First-principles data

When an F atom (bonded to Si of the surface) of reacted NF3 (split into N (on Si and Ti), F (on Si) and 2 × F (on Ti)) on pristine C54 TiSi2(001) (adsorbate coverage of 0.64 per nm²) is calculated with r2SCAN ΔSCF on r2SCAN+rVV10 geometries (remark: its lab check passed, but had no case like this; the thin slab distorts; the surface is metastable, as it has a lower form; other products may be lower), the F 1s binding energy (referenced to the Fermi level, calibrated to one measured line) is 685.45 eV.

When one H2 molecule in Si28B6P4O75 model of BPSG with three B and two P for every 14 Si (bottleneck in one cell, ring of 4 Si + 1 B + 2 P + 7 O, center 1.96 Å from the closest atom of the pristine glass, closest contact d(H–O) = 2.35 Å) is calculated with PBE0-D3(BJ) on r2SCAN+rVV10 geometries (remark: not checked against measurements; the glass is a bond-switching model), the activation energy for permeation, from the gas phase to the top of the easiest path through the glass is 0.48 eV and the diffusion activation energy ED (maximum along the most favourable pathway through the glass, measured from the most stable site) is 0.63 eV.